Simulation summary

[DFT-HSE06] rhombohedral BaCa2Zn2Ga2(11-20) slab (space group R-3m), 9.1 Å thick (remark: doubtful: it includes the strain energy of another functional's geometry): surface energy σ = 0.77 J/m²